HfZrTiS₆ (space group P312); BEEF-vdW; ΔE_f -1.5 eV atom⁻¹
Pt₈PdAu₃ (space group C2/m); MACE-MPA-0 (machine-learned potential); ΔE_f 0.0 eV atom⁻¹
ordered In₀.₆Al₀.₄P (space group R3m); HSE06; ΔE_f -0.5 eV atom⁻¹
ordered Mg₀.₈Zn₀.₂Se (space group R3m); r²SCAN; ΔE_f -1.3 eV atom⁻¹
YRhTe (space group F4̄3m); SCAN+rVV10; ΔE_f -1.3 eV atom⁻¹
ordered GeS₀.₂₅Se₀.₂₅Te₀.₅ (space group R3m); PET-OMat-S (machine-learned potential); ΔE_f 0.0 eV atom⁻¹
Zr₂SnPtS₈ (space group P3m1); rVV10; ΔE_f -1.1 eV atom⁻¹
MnSiO3 (space group R-3); r²SCAN; ΔE_f -2.5 eV atom⁻¹; vs lab value: MnSiO3 (rhodonite, P-1): formation enthalpy -2.734 eV/atom (298.15 K)